A Zn atom (bonded to 4 O; 3.78 Å from the defect) at an O vacancy holding one H (charge +1; as H on metal; the missing O was bonded to 1 In and 2 Zn; nearest metals Zn at 1.8 Å, In at 2.2 Å, Zn at 2.3 Å, In at 2.8 Å and Ga at 3.1 Å) in InGaZnO4 (amorphous, quench rate = 270 K/ps) was studied in HSE06 on r²SCAN geometries (remark: such values missed their lab check; a learned potential made the glass; includes a lasting rearrangement of the glass), where its nuclear quadrupole coupling constant C_Q of ⁶⁷Zn equals 32.2 MHz.